Calculated properties

r2SCAN gives NiRh₂Ta [#139] a density of states within about 0.4 eV of the Fermi energy of 0.980 states/eV per atom.
r2SCAN predicts that Ga₇InAsP₇ [#25] (near pair) has a calculated maximum bandgap in the neighbourhood of the Fermi energy of 1.682 eV and a calculated occupied-unoccupied gap of 1.682 eV.